DFT results

ZrCuSiAs-type SmMnAsO / r²SCAN (remark: 4f moments left out) / maximum local moment m_max: 3.84 Bohr magnetons / magnetization: 0.00 T / energy of the lowest non-ferromagnetic order relative to the ferromagnetic state: -496 meV per magnetic atom
Ti8Ga4N (Pmmm, #47) / r²SCAN (remark: the magnetic order is undecided) / maximum local moment m_max: 0.82 Bohr magnetons / magnetization: 0.26 T / Fermi-level spin polarization magnitude: 25 % / energy of the lowest non-ferromagnetic order relative to the ferromagnetic state: 2 meV per magnetic atom
Th2Ti2Cu2O (I4/mmm) / r²SCAN (remark: the magnetic order is undecided) / maximum local moment m_max: 0.04 Bohr magnetons / magnetization: 0.03 T / Fermi-level spin polarization magnitude: 11 %
TiTaVB6 (P-6m2, #187) / r²SCAN / maximum local moment m_max: 0.69 Bohr magnetons / magnetization: 0.00 T / Fermi-level spin polarization magnitude: 0.00 % / energy of the lowest non-ferromagnetic order relative to the ferromagnetic state: -10 meV per magnetic atom